Crystal & Space group & System & Functional & Remark & Result \\
\hline
TiSi & Pnma & O trapped at a vacancy of Si, O next to 5 Ti, including the vacancy's formation, O taken from O2 gas, removed Si referred to the pure element & PBEsol on rescaled r2SCAN geometries & not checked against measurements & solution energy without ZPE correction -1.51 eV; impurity solution energy after r2SCAN zero-point correction -1.49 eV \\
orthorhombic RhSi (rhodium silicide) & Pnma & isolated [100] wire in vacuum, 0.43 nm in diameter,, 6 atoms per repeat, as Rh3Si3 & PBEsol on rescaled r2SCAN geometries & partly reconstructed from the ideal cut & DOS at E$_F$ 0.287 states/(eV atom) \\
clean strained-Si (001) surface (2×1, −1.5% in-plane strain) & - & reaction SiH3CH3(g) → SiH2CH3* + H* (dissociative adsorption) at the two atoms of one dimer (bare Si and bare Si), 2.29 nm² cell & HSE06-D3(BJ)//r2SCAN+rVV10 & r2SCAN+rVV10 missed its lab check on barriers & barrier height referenced to the adsorbed state 0.33 eV; E$_{TS}$ relative to separated reactants -0.37 eV; reverse reaction barrier 2.04 eV \\
Si_3≡Si• defect near the interface of SiO$_2$ on Si-strained Si$_{0.75}$Ge$_{0.25}$(001) & - & 0.8 Å into the Si0.75Ge0.25 from interface 2, total charge +1, reaction: Si-H → bare Si + H in a nearby bond & HISS + transition-state theory with a kT/h prefactor & one path at one site in one model; the products have a lower arrangement; the same calculation in HSE06 missed its lab check & log10 k_−1 (k_−1 in s⁻¹, reverse step, ZPE-corrected) at 125 °C 3.8; log10 k_−1 (k_−1 in s⁻¹, reverse step, ZPE-corrected) at 400 °C 7.7 \\
first transition state in the aqueous cleavage of the Al-N bond of [Al(OH)3-NH2]⁻ (a cluster model of AlN in an alkali) by H3PO4 & - & 3 further explicit waters, etchant at 1 mol/L, a path on which the metal first binds the new group; at this point: Al-O forms & B3LYP-D4/C-PCM & - & internuclear distance of the scissile Al–N bond to the leaving group 1.968 Å; abs(ν$_{imag}$) 87 cm⁻¹; length of the forming Al–O bond 2.765 Å; ∠(forming bond, bond to LG) 172 degrees \\
single Mo adatom at an A step (with a square microfacet) of Cu(111) & - & - & transition-state theory on RPBE with r2SCAN+rVV10's prefactor & the same calculation in r2SCAN+rVV10 missed its lab check on barriers; the adatom is metastable, as it's lower once it enters or rearranges the surface & interlayer mass-transport rate per path, hopping mechanism, downward, at 25 °C 170 s⁻¹; interlayer mass-transport rate per path, hopping mechanism, downward, at 100 °C 17000 s⁻¹; interlayer mass-transport rate per path, hopping mechanism, downward, at 250 °C 3.2e+06 s⁻¹; interlayer mass-transport rate per path, hopping mechanism, downward, at 400 °C 5.7e+07 s⁻¹ \\
zinc-blende SiGe & F-43m & Ar migration by the interstitial mechanism, an ordered alloy, path: the lowest for long-range travel, charge 0 & r2SCAN & not checked against measurements & migration energy barrier 1.37 eV; migration volume ΔV$_m$ = ∂E$_m$/∂P 1.7 Å3; rate of change of the diffusion barrier with equibiaxial tensile strain in the (001) plane -12 meV/%; smallest signed change in migration barrier per unit tensile strain over all orientations, uniaxial stress along [110] -80 meV/%; maximum strain derivative of the migration barrier over orientations, uniaxial stress along [110] (tensile strain positive) 69 meV/% \\
polar o-phase (Pca21) HfO$_2$ (100) film with 6 layers of metal ions and vacuum on both sides & - & polar axis c, with 1 HF taken up on each face per 25 Å² cell & r2SCAN on r2SCAN+rVV10 geometries & not checked against measurements & specific surface energy (mean of both faces, relative to the crystal and free HF at 0 K) 0.1 J m⁻²; E − E$_{ref}$ (ref.: bulk monoclinic P21/c with isolated HF at 0 K) 94.3 meV per cation; energy of the parent bulk crystal relative to the bulk monoclinic (P21/c) phase 61.7 meV per cation; integral adsorption energy per HF, starting from the uncovered film (negative for exothermic uptake) -2.488 eV \\
germanium-doped β-Ga$_2$O$_3$ (C2/m) at a doping level of 9.5×10²⁰ cm⁻³ (2.5% of the gallium sites) & - & periodic array of neutral dopants, site beside 4 O, at the undoped r2SCAN lattice, site symmetry m, no spin-orbit coupling & HSE06 on r2SCAN geometries & not checked against measurements; another form is close in energy, and other methods may prefer it & penetration of the Fermi level into the conduction band 1.061 eV \\
Tl substituting for Au at the Σ7 (321)[-111] symmetric tilt grain boundary in fcc Au & - & one Tl atom per 0.32 nm² of boundary, pulled along its normal at 0 K with the lateral lattice held, 44-site bicrystal 5.1 Å across at its narrowest with boundaries 12 Å apart & r2SCAN & not checked against measurements; a rearranged structure's, as it gave way in part first, so it may depend much on the loading steps; usually a few % past an instability & highest normal stress reached in ideal tensile deformation 6.8 GPa \\
aqueous [Ni(C$_6$H$_5$O$_2$)(H$_2$O)$_4$]⁺ ion & - & octahedral, triplet, ligand bound by 1 phenolic O and 1 phenolic OH, protonated at coordinated phenolic O; ligand, in any protonation state: catecholate & ωB97M-V/SMD//B3LYP-D4 with no outer waters & - & Wiberg bond order from Ni to the ligand's phenolic O 0.24; Wiberg bond order from Ni to the ligand's phenolic OH 0.14; lowest Ni–OH2 Wiberg bond index 0.15; maximum Ni–OH₂ Wiberg bond index 0.16 \\
α-cristobalite SiO2(101) with 4.9 single silanols per nm² & - & etch step (*O)3Si(OH) + H2O(g) + H2O(g) → (*O)2Si(OH)2 + *OH + H2O(g) (H2O breaking the Si-O back bond, with a second H2O as the proton's relay), 1.63 nm² cell & HSE06-D3(BJ)//r2SCAN+rVV10 & r2SCAN+rVV10 missed its lab check on barriers; a higher saddle may lie on the way & E(TS) − E(adsorbed state) 1.82 eV; transition state energy with respect to the separated reactants 0.35 eV; reverse barrier from the adsorbed products 0.31 eV \\
surface step CHCCHCHCC* + O* → CCCHCHCC* + OH* on the (111) face of molybdenum & - & - & r2SCAN+rVV10//rev-vdW-DF2 & the same calculation in rev-vdW-DF2 missed its lab check & activation energy E$_a$ (reference: reactants adsorbed separately) 1.28 eV \\
SiH3 adsorbed on a free monolayer of MoS2 & - & coverage 0.72 per nm², intact & HSE06-D3//r2SCAN+rVV10 & not checked against measurements; the gap nearly closes, so it's sensitive to the cell and method & binding energy to the surface (negative if bound) -0.86 eV \\
polar orthorhombic HfO$_2$ with Si substituting for 3.12% of the cations & - & stress-free, one quasi-random Hf31SiO64 cell, uniform polarization reversal with oxygen crossing the cation planes, through Pbcm & r2SCAN+rVV10 & - & volume per cation site at the transition state 32.28 Å3; calculated VBM–CBM gap (at the transition state) 4.6 eV \\
single Mo adatom on the Ru(0001) surface whose outermost layer is one-quarter Sn & - & - & r2SCAN+rVV10 & this method missed its lab check on metal adatoms; the slab's magnetism may be an artefact; the added element's arrangement is assumed & E$_{ad}$, free-atom reference (negative for exothermic adsorption) -4.374 eV \\